DFT results

We ran DFT-r2SCAN on S substituting for Ni at the metastable form of the coincidence interface of Si-terminated NiSi2(111) with O-terminated α-quartz SiO2(0001) (most open Ni site substituted (one solute per 0.88 nm²), 7:4 commensurate cells, misorientation 19.1°, SiO2 strains 2.4% and 2.4%) (remark: not checked against measurements; an idealized interface, with no sites tried inside the SiO2; the partner has distorted; the clean interface may be only metastable) and found that its impurity segregation energy with respect to a substitutional lattice site in bulk NiSi2 (negative if bound) is -4.01 eV.
When P substituting for Ni at the Σ5 (210)[001] symmetric tilt grain boundary in fluorite NiSi2 (substituting on the most open Ni site, one solute atom per 1.30 nm²) is calculated with DFT-r2SCAN (remark: not checked against measurements; the solute has traded sites with a host atom; the solute relaxes over 1 Å off that site), the impurity segregation energy with respect to a substitutional lattice site in bulk NiSi2 (negative if bound) is -1.96 eV.
We ran DFT-r2SCAN on Ni substituting for Si at the coincidence interface of Si-terminated NiSi2(111) with Ti-terminated TiN(111) (substituting on the most open Si site, one antisite atom per 0.88 nm², matched at 7:12 surface cells, rotated by 10.9°, TiN strained by -2.8% and -2.8%) (remark: not checked against measurements; an idealized interface, with no sites tried inside the TiN) and found that its impurity segregation energy with respect to a substitutional lattice site in bulk NiSi2 (negative if bound) is 2.19 eV.
We ran DFT-r2SCAN on Si substituting for Ni at the coincidence interface of Si-terminated NiSi2(111) with Si-terminated 3C-SiC(111) (substituting on the most open Ni site, one antisite atom per 1.13 nm², matched at 9:13 surface cells, rotated by 13.9°, SiC strained by 2.9% and 2.9%) (remark: not checked against measurements; an idealized interface, with no sites tried inside the SiC) and found that its impurity segregation energy with respect to a substitutional lattice site in bulk NiSi2 (negative if bound) is -0.14 eV.
We ran DFT-PBEsol on nickel substituted for silicon at the coincidence interface between silicon-terminated NiSi2(111) and tantalum-terminated WC-structured TaN(0001) (TaN strained -1% and -1% to fit a 7:12 surface-cell match at 10.9°, antisite density one per 0.88 nm²) (remark: not checked against measurements; an idealized interface, with no sites tried inside the TaN) and found that its impurity segregation energy at the most favourable site with respect to a substitutional lattice site in bulk NiSi2 (negative = exothermic) is 0.14 eV.